DFT results

hexagonal In$_{2}$GaAlS$_{6}$ (P$\bar{6}$m2), at 3 GPa; HSE06@PBE; calculated band gap: 1.28 eV
orthorhombic Ag$_{5}$Cl$_{3}$I$_{2}$ (Immm); GFN1-xTB (tight binding); elastic Debye temperature: 157.0 K
monoclinic HfZr$_{6}$TiN$_{8}$ (P2/m); r²SCAN; density of states within about 0.4 eV of the Fermi level: 0.331 states/eV per atom
trigonal GaAlNP (P3m1), +1.6% (0001) biaxial strain; SevenNet-l3i5 (machine-learned potential) (remark: without LO-TO splitting); highest zone-center phonon frequency: 619 cm⁻¹
Ag2ZnSiSe4 (I-4), -1% uniaxial strain along [100]; PBE; lattice constant c: 11.09 Å; density: 5.226 g/cm³; mean distance to the nearest neighbour: 2.428 Å; shortest distance from Ag to its first shell of neighbours: 2.648 Å; longest distance from Ag to its first shell of neighbours: 2.692 Å; mean transverse strain: 0.406 %
BiGaTe3, sheet; LDA (remark: doubtful); electron affinity: 4.98 eV
orthorhombic TaNbN$_{2}$ (Pmm2), Pmm2 ordering, 50% unlike pairs; r²SCAN (remark: doubtful: it includes the strain energy of another functional's geometry); energy relative to the Pmm2 order with 17% unlike pairs: -2.673 meV/atom
cubic SrZrO3 (Pm-3m), at 2.5 GPa; LDA; mean electron effective mass: 0.47 electron masses